Crystal  Symmetry  System  Functional  Remark  Result
TiRhCo2 intermetallic  P4/mmm, tetragonal  substitutional iron impurity at the rhodium site (FeRh), 1 out of 8  MACE-MPA-0 (machine-learned potential)  doubtful: it relaxed to a cell whose proportions differ from the given one's by over 8%  substitution energy 0.6 eV
strontium calcium tin telluride Sr2CaSnTe4  P2/m, monoclinic  -  HSE06 hybrid DFT  -  lattice constant a 8.023 Å; lattice constant b 4.626 Å; lattice constant c 8.034 Å; density 4.986 g/cm³; mean distance to the nearest neighbour 3.248 Å; mean distance from Sn to its 6 nearest neighbours 3.224 Å
Zr3TaCr8  Cm  Mo substituting for Zr (next to 12 Cr, 3 Ta and 1 Zr), 1 in 9  r2SCAN+rVV10  -  density of states within about 0.4 eV of the Fermi level 0.693 states/eV per atom
Rh2O3(II)-type Fe2O3  Pbcn  C substituting for O (site 1 of 2), 1 in 24  r2SCAN meta-GGA  doubtful: the run may have ended in a false, metastable or unconverged electronic or spin state  lattice constant a 7.149 Å; lattice constant b 4.996 Å; lattice constant c 5.167 Å; mean distance from the doped site to its 4 nearest neighbours 1.886 Å; change in volume per atom -7.900 %
L21 Zr2TiAl (110) surface  -  4.8 Å slab  r2SCAN+SOC  -  density of states within about 0.2 eV of the Fermi level 1.087 states/eV per atom; largest spin moment on one atom 1.324 μB; largest orbital moment on one atom, in size 0.027 μB
zirconium platinum silicide ZrPtSi  P-62m, hexagonal  (10-10) facet, 9.5 Å slab  HSE12  -  calculated band gap 0.0 eV
AuAsO4  I-4, tetragonal  -  DFT (PBEsol)  -  calculated band gap 2.1 eV
Cs2AuBi intermetallic  Cmcm, orthorhombic  -  PBEsol+D3  -  calculated band gap 0.9 eV
scandium platinum arsenide Sc2Pt8As  P4/mmm, tetragonal  neutral platinum-site vacancy (VPt) (site 3 of 3), pure-element reservoirs, 33-atom supercell  rev-vdW-DF2  doubtful: it includes the strain energy of another functional's geometry  formation energy 1.2 eV
MnAgCuAl intermetallic  F-43m, cubic  -  DFT-LDA  doubtful  density of states within about 0.4 eV of the Fermi level 0.378 states/eV per atom; spin polarisation near the Fermi level -21.74 %
lanthanum tin oxide La3SnO2  I4/mmm, tetragonal  neutral carbon interstitial (C_i), simulation box of 30 atoms  r2SCAN+SOC  -  density of states within about 0.4 eV of the Fermi level 0.310 states/eV per atom
scandium titanium germanide ScTiGe4  -  (010)-oriented film, ~9 Å thick, indexed on the ordered crystal's axes  DFT (PBEsol)  -  work function 4.3 eV
zirconium tantalum aluminum carbide ZrTa2AlC2  P63/mmc, hexagonal  neutral zirconium on the aluminum site (ZrAl), pure-element reservoirs, 48-atom supercell  r2SCAN meta-GGA  -  formation energy 1.0 eV
HfTiSe3Te  P3m1, trigonal  -  rev-vdW-DF2  doubtful  density of states within about 0.4 eV of the Fermi level 0.394 states/eV per atom
ζ′-Au5Sn (10-10) surface  -  4.4 Å slab  r2SCAN meta-GGA  -  work function 4.8 eV
ordered WSe0.5Te1.5  P2/m, monoclinic  two-dimensional crystal, 2-layer  rev-vdW-DF2  -  ionization energy 4.5 eV
Co2Ni3 intermetallic  R-3m, rhombohedral  -  MEAM (force field)  without LO-TO splitting  highest zone-center phonon 295 cm⁻¹
platinum nickel silicide PtNiSi  P4/nmm, tetragonal  substitutional germanium impurity at the silicon site (GeSi), 1 out of 8  r2SCAN meta-GGA  -  lattice constant a 3.566 Å; lattice constant c 6.020 Å; mean distance from the doped site to its 9 nearest neighbours 2.499 Å; change in volume per atom 0.934 %
CdGeN2 (110) surface  I-42d, tetragonal  6.9 Å slab  vdW-DF-C09  doubtful: it includes the strain energy of another functional's geometry  surface energy 1.9 J/m²
barium rhodium oxide Ba3Rh2O7  I4/mmm, tetragonal  neutral barium-site vacancy (VBa) (12-fold site), simulation box of 24 atoms  HSE06 hybrid DFT  -  density of states within about 0.4 eV of the Fermi level 0.110 states/eV per atom; spin polarisation near the Fermi level -82.33 %; net spin moment of the cell 6.008 μB; largest spin moment on one atom 0.747 μB
molybdenum phosphide MoP  -  (110)-oriented film, thickness ≈ 8 Å, As substituted for the outermost P  DFT-LDA  -  density of states within about 0.2 eV of the Fermi level 0.826 states/eV per atom
niobium silicide Nb3Si2  P4/mbm, tetragonal  substitutional hafnium impurity at the niobium site (HfNb) (6-fold site), 1 out of 18  HSE06 hybrid DFT  -  density of states within about 0.4 eV of the Fermi level 0.428 states/eV per atom
Y2Ni3ZnGa4 intermetallic  P-4m2, tetragonal  neutral zinc on the nickel site (ZnNi) (4-fold site), simulation box of 30 atoms  r2SCAN+rVV10  -  density of states within about 0.4 eV of the Fermi level 0.542 states/eV per atom
sodium gold selenide NaAuSe2  P21/c, monoclinic  (100) facet, 13.6 Å slab  HSE12s+SOC  -  calculated band gap 1.5 eV
Ba3VO6  Cmc21  -  MACE-MPA-0 (machine-learned potential)  doubtful: the cell is unstable against strain in DFT  shear modulus (Hill average) 16.07 GPa; Young's modulus (Hill average) 43.58 GPa; Poisson's ratio (Hill average) 0.356
LiFeSn2O6  R3  -  LDA+U  -  electron effective mass 0.32 electron masses
Ta2Nb4CN5 (100) surface  C2/m, monoclinic  11.3 Å slab  r2SCAN+SOC  -  density of states within about 0.2 eV of the Fermi level 0.289 states/eV per atom
Pb4Se3Te  Imm2  -  rMS-RPBEl  doubtful: it includes the strain energy of another functional's geometry  formation energy -0.4 eV per atom
Ga3AlBAs5  Cm  Si substituting for Ga (site 2 of 3), 1 in 15  r2SCAN meta-GGA  -  substitution energy 1.5 eV
barium osmium fluoride BaOsF6  R-3m, rhombohedral  -  r2SCAN+rVV10  doubtful  hole mass (harmonic mean over directions) 7.965 m_e
beta-MoGe2  I4/mmm, tetragonal  substitutional lanthanum impurity at the molybdenum site (LaMo), 1 out of 9  MACE-MPA-0 (machine-learned potential)  -  substitution energy 1.3 eV
Cs3Al2GaBi3H3  R3, rhombohedral  -  r2SCAN meta-GGA  -  electron effective mass 0.05 electron masses